Σ17 (410)[001] symmetric tilt grain boundary in rutile SnO2 / DFT (PBEsol) (remark: not checked against measurements; a lower structure may exist; may depend on the cell's size) / σGB (grain boundary energy): 1.423 J m⁻²
α-cristobalite SiO₂(101) with 4.9 Q3 silanols per nm² before adsorption, after taking up 3.7 HF per nm², in-plane supercell area: 1.63 nm2 / r2SCAN+rVV10 (remark: from a provisional projection) / mean ICOHP in the starting surface of the silicon–oxygen back bonds that remain intact, surface Si subsequently bonded to 1 added F: -8.97 eV / ⟨ICOHP⟩ of intact Si–O backbonds, after modification, surface Si with 1 added F: -9.20 eV